DFT results

GaAlPSb (#25) (in the unit cell of GaAlAsSb) was studied in PBE (remark: without LO-TO splitting), where its highest optical phonon frequency at Γ equals 341 1/cm. PdPtSe2 (P-3m1) was studied in PBE (remark: without LO-TO splitting), where its highest optical phonon frequency at Γ equals 163 1/cm. Within PBEsol, B2 iron rhodium (remark: without LO-TO splitting) is found to have a highest optical phonon frequency at Γ of 198 1/cm. marcasite-type ruthenium diarsenide (#58) ((001)-plane biaxial strain: +2%) was studied in r²SCAN (remark: without LO-TO splitting), where its highest optical phonon frequency at Γ equals 284 1/cm.